DFT results

Compound, Case, Functional, Remark, Gibbs energy barrier at 25 °C (largest rise from the reactants or any minimum reached first) [kJ/mol], "Log10 of the Eyring rate per bond in s⁻¹ (25 °C, in pure water)"
the aqueous cleavage of the Si-O bond of Si(OH)2F-OSiH3 (a cluster model of SiO2) by water, "6 further explicit waters, in pure water, associative path", r²SCAN-D4/SMD//B3LYP-D4, this method missed its lab check, 42.2, 5.4